Formula, Space group, Case, Functional, Calculated occupied-unoccupied gap [eV]
SnGe6Si3, Cm, "point defect B(Si) (site 1 of 3), site fraction 1/9", GFN1-xTB (tight binding), 0.000
In2CS, R3m, -, PBE+D4, 0.000
Sb2SeTe2, P1, "point defect Vac(Sb)⁰ (site 6 of 6), supercell size: 30 atoms", PBE+D3(BJ), 0.000
Ge3N4, P31c, "point defect Vac(Ge)⁰ (site 1 of 2), supercell size: 28 atoms", mBJ, 0.487
SnSi4Ge5, Cm, "point defect Vac(Si)⁰ (site 2 of 2), supercell size: 30 atoms", GGA-PBE, 0.000
Si3Ge2Sn, P3m1, "at a (0001) biaxial strain of +1%, indices referred to the ordered structure's axes", GGA-PBEsol, 0.069
Sc2In2AlN5, R3m, "point defect In(Al)⁰, supercell size: 40 atoms", GGA-PBEsol, 0.928
MoPb2, P3212, -, RPBE, 0.000